compound, case, method, remark, result
reaction Ru(EtCp)(dmpd)* → Ru(dmpd)* + (EtCp)* on Ru(0001) precovered with 7.5 O per nm², "1.59 nm² cell, dmpd: 2,4-dimethylpentadienyl", optB88-vdW//rev-vdW-DF2, the same calculation in rev-vdW-DF2 missed its lab check on clean surfaces' barriers; DFT didn't follow the whole path, activation energy (Ea) relative to the adsorbed reactant state 1.45 eV
dipolar dissociation (DD) channel e⁻ + PbCl3 → Cl⁻ + [PbCl2]⁺ + e⁻ (gas phase), -, B2GP-PLYP-D3(BJ)//ωB97X-D3(BJ), not checked against measurements, minimum energy thermochemically required for the reaction at 0 K 7.43 eV